Computed values

## ZnSiSbAs (I212121)
DFT (LDA) results
ΔE_mix vs. I-42d ZnSiAs2 and I-42d ZnSiSb2: 32.49 meV atom⁻¹

## Zn2Si2SbAs3 (C2)
hybrid DFT (HSE06) results
remark: doubtful: it includes the strain energy of another functional's geometry
ΔE_mix vs. I-42d ZnSiAs2 and I-42d ZnSiSb2: 19.52 meV atom⁻¹